r2SCAN gives La4Pd12Al [Im-3m, No. 229] a g(EF) of 0.22 per eV per atom.
r2SCAN predicts that La2PdSn [Amm2, No. 38] has a g(EF) of 0.41 per eV per atom.
r2SCAN+rVV10 predicts that C13H18BrNO2 [P21, No. 4] has an E_form of -0.25 eV per atom.
r2SCAN predicts that Sc8MgAg2 [C2/m, No. 12] has a g(EF) of 1.10 per eV per atom.